DFT results

formula & case & theory & remark & result \\
\hline
cubic SrTiO3 & molybdenum replacing titanium (MoTi) & DD-RSH-CAM & - & nearest-neighbor Mo-O distance (charge state -1) 2.04 Å; off-centre displacement of the Mo atom at charge -1 0.00 Å \\
diffusion of the pair of substitutional Fe and a vacancy on Ti sites along the Σ5 (310)[001] symmetric tilt grain boundary in rock-salt TiN & - & r2SCAN & not checked against measurements & energy barrier to migration along [001] 3.07 eV; energy barrier to migration along [1-30] 2.93 eV; minimum migration barrier over directions, relative to the bulk value -0.30 eV; migration barrier in the easiest direction minus the bulk's, plus the segregation energy -1.35 eV \\
tetragonal (P42/nmc) Hf0.5Zr0.5O2 with Be on 3.12% of the cation sites and compensating vacancies on 1.56% of the O sites & clamped to the polar phase's (001) plane at -2% biaxial strain, in its own lowest orientation, one quasi-random Zr16Hf15BeO63 cell & LDA & not checked against measurements & smallest of the three pseudocubic lattice parameters 4.895 Å; intermediate edge length of the pseudocubic cell 5.051 Å; longest pseudocubic axis 5.087 Å \\
Ga2O3 with an amorphous structure & Ga atom (bonded to 5 O at 1.83 to 2.22 Å), quenched structure 2, no defects & r2SCAN & such values missed their lab check; a learned potential made the glass & nuclear quadrupole coupling constant C_Q of ⁷¹Ga 15.4 MHz; electric field gradient asymmetry parameter 0.12 \\
AlN (wurtzite), Ca content 8.33% and Ge content 8.33% of cation sites & cell and ions relaxed to zero stress, one Al40Ca4Ge4N48 SQS cell, single ferroelectric domain & r2SCAN & not checked against measurements & elastic tensor component C11 349 GPa; elastic tensor component C12 128 GPa; elastic tensor component C13 106 GPa; elastic tensor component C33 331 GPa; elastic tensor component C44 103 GPa \\
gas-phase ion-pair dissociation e⁻ + PbOCl → PbCl⁺ + O⁻ + e⁻ & - & r2SCAN-D4//ωB97X-D3(BJ) & not checked against measurements & thermochemical reaction threshold ΔE(0 K) 8.83 eV \\
bare ruthenium(0001) & reaction RuO4 → RuO3* + O* at a full inhibitor layer of 3-hexyne (bound by hexyne → C6H9* + ½ H2; 3.2 per nm²), less one molecule per cell,, 1.57 nm² supercell & optB88-vdW//r2SCAN+rVV10 & not checked against measurements; from a constrained structure, not a true saddle & energy of the transition state with respect to the separated reactants -3.03 eV; Ea from the adsorbed state 0.41 eV; ΔETS = ETS(with inhibitor) − ETS(without inhibitor), best site on each surface 1.53 eV \\
a free-standing (110) film of 8 cation layers cut from polar orthorhombic (Pca21) HfO2 & polar axis c, with 1 NH3 taken up on each face per 36 Å² cell & r2SCAN+rVV10 & not checked against measurements & mean bond length in cation plane 1 from each surface, averaged over both sides 2.091 Å; mean bond length in cation plane 2 from each surface, averaged over both sides 2.127 Å; mean bond length in cation plane 3 from each surface, averaged over both sides 2.125 Å; mean bond length in cation plane 4 from each surface, averaged over both sides 2.130 Å \\
wurtzite GaN doped with 16.7% Lu on the cation sites & (0001) epitaxial film, -2% biaxial strain, alloy modeled by one Ga40Lu8N48 SQS & r2SCAN+rVV10 & not checked against measurements & longitudinal sound velocity v33^D 6.94 km/s \\
bare copper(110) & reaction aniline → C6H6N* + H* (by C-H scission), 1.08 nm² supercell & rev-vdW-DF2//r2SCAN+rVV10 & r2SCAN+rVV10 missed its lab check on barriers & Ea from the adsorbed state 1.30 eV; energy of the transition state with respect to the separated reactants 0.07 eV \\
S at the Σ5 (001) twist grain boundary in fcc Ir & one solute atom per 0.74 nm² & PBEsol & only its sign in r2SCAN was checked against measurements & change in Griffith work of interfacial separation per solute atom (Rice-Wang, negative if embrittling), solute at the energetically preferred site on either fracture surface -3.73 eV \\
polar o-Hf0.5Zr0.5O2 with 6.25% of the cations replaced by Cr and 1.56% of the O sites left vacant as compensation & cell and ions relaxed to zero stress, single Hf15Zr15Cr2O63 SQS cell, single-domain state, 1 along the long axis, 3 along P measured from the fluorite phase & r2SCAN & not checked against measurements & elastic tensor component C44 86 GPa; elastic tensor component C55 73 GPa; elastic tensor component C66 119 GPa \\
HCOOH(a) → HCOO(a) + H(a) on the Mo(110) facet & - & harmonic transition-state theory on rev-vdW-DF2 & this method missed its lab check on barriers & log₁₀ of the forward rate constant kf (s⁻¹) at 200 °C 8.5; log₁₀ of the forward rate constant kf (s⁻¹) at 300 °C 9.3; log₁₀ of the forward rate constant kf (s⁻¹) at 400 °C 9.9; log10 of the reverse reaction rate per site in s⁻¹ at unit coverages and 300 °C -1.6; log10 γ at 300 °C, γ = reaction probability per gas-surface collision 0.0 \\
the gas-phase dissociative ionization e⁻ + OCH2CF3 → CF3 + HCHO⁺ + 2 e⁻ & parent molecule: 2,2,2-trifluoroethoxyl radical & r2SCAN-D4//ωB97X-D3(BJ) & not checked against measurements & thermochemical reaction threshold ΔE(0 K) 11.46 eV \\
gas-phase reaction PbEt3 → PbEt2 + Et & - & a collision-limit estimate on ωB97M(2)//PBE0-D3(BJ) & not checked against measurements & common logarithm of an upper bound on the high-pressure-limit rate constant in s⁻¹ at 200 °C 9.1; common logarithm of an upper bound on the high-pressure-limit rate constant in s⁻¹ at 300 °C 10.9; common logarithm of an upper bound on the high-pressure-limit rate constant in s⁻¹ at 400 °C 12.1 \\
reaction SiH* → H* + Si* on Si-terminated HfSi(210) (axes b < c < a) & - & r2SCAN+rVV10//rev-vdW-DF2 & not checked against measurements & energy of reaction with all species adsorbed separately -0.16 eV \\
F_O in amorphous In-Ga-Zn-O (In:Ga:Zn = 1:3:6) & threefold O site in the pristine host, with Ga at 1.83 Å, Zn at 2.04 Å and In at 2.13 Å & HSE06 & a learned potential made the glass; not checked against measurements; one site in one model & reaction energy for filling the oxygen vacancy with ½F2 (charge state 0 → +1, Fermi level at the CBM, negative if favorable) -4.39 eV; reaction energy for filling the oxygen vacancy with ½F2 (charge state +2 → +1, Fermi level at the CBM, negative if favorable) -4.36 eV \\
the reaction Rh(acac)(cod)* → Rh(CH3C(O)CHC(CH2)O)(cod)* + H* on Rh(111) precovered with 5.7 NH per nm² & 1.57 nm² cell, acac: acetylacetonate, cod: 1,5-cyclooctadiene & rev-vdW-DF2 & this method missed its lab check on clean surfaces' barriers; it binds differently on the clean surface & change in transition-state energy from the clean surface, with both energies relative to the gas 2.27 eV \\
antipolar orthorhombic (Pbca) ZrO2 with Ca on 3.12% of the cation sites, compensating vacancies on 1.56% of the O sites and uncompensated vacancies on 1.56% of the O sites & stress-free, one quasi-random Zr31CaO62 cell & LDA & not checked against measurements & smallest of the three pseudocubic lattice parameters 4.988 Å; intermediate edge length of the pseudocubic cell 5.043 Å; longest pseudocubic axis 5.209 Å \\
F-atom loss on electron ionization of gaseous BiF4 (products: BiF3⁺ + F + 2 e⁻) & - & B2GP-PLYP-D3(BJ)//ωB97X-D3(BJ) & not checked against measurements & thermochemical reaction threshold ΔE(0 K) 13.39 eV \\
transition state for the gas-phase ligand-exchange reaction CrO2Cl2 + BH3 → CrH(O)2Cl + BH2Cl & spin multiplicity 1, reaction step 2/2 & ωB97X-D3(BJ) & - & Cr–Cl distance (bond broken in the reaction) 2.48 Å; bond order (Mayer) of the Cr–Cl bond broken on going from reactants to products 0.48; B–H distance (bond broken in the reaction) 1.32 Å; bond order (Mayer) of the B–H bond broken on going from reactants to products 0.50; Cr–H distance (bond formed in the reaction) 1.70 Å; Mayer bond order of the Cr–H bond formed in the reaction 0.41 \\
dissociation of adsorbed OH into adsorbed H and O on Al-terminated RuAl(100) & - & r2SCAN+rVV10//rev-vdW-DF2 & the same calculation in rev-vdW-DF2 missed its lab check & activation energy from the adsorbed reactant 1.02 eV \\
gaseous Al(SH) & name: (sulfanyl)aluminium & ωB97M-V without VV10//ωB97X-D3(BJ) & not checked against measurements & mean static electronic polarizability ⟨α⟩ 9.55 Å3 \\
a free-standing (211) film of 4 cation layers cut from antipolar orthorhombic (Pbca) Hf0.5Zr0.5O2 & indexed on a 10.0 × 5.2 × 5.1 Å cell, Hf and Zr in alternate planes, bare & PBEsol on r2SCAN+rVV10 geometries & not checked against measurements & surface energy per unit area (mean of both faces) 1.24 J m-2; E − E(bulk monoclinic P21/c) 478.6 meV per cation; total energy of the corresponding bulk phase relative to the bulk m-phase (P21/c) 40.9 meV per cation; magnitude of the vacuum potential step across the slab 0.02 eV \\